VS2 (Pa-3); PBEsol; magnetic moment per atom 0.46 μB/atom